At the B1WC level, monoclinic BeZn5SSe5 (space group Pm) (external pressure of 1 GPa) shows a calculated band-gap energy of 2.65 eV.